- TaSnTiSe$_{6}$ in P3m1: DFT (LDA) (remark: doubtful: it includes the strain energy of another functional's geometry) formation energy -0.71 eV per atom
- Ta4Ir5As5 in I-4: MACE-MPA-0+D3(BJ) (machine-learned potential) formation energy -0.19 eV per atom